Simulation summary

With DFT-PBE, we obtain for Gd3MoO6 in R-3 a net moment of 1.80 μB per atom.
Calculations on NiOsAl2 in Fm-3m with DFT-r2SCAN yield a net moment of 0.00 μB per atom.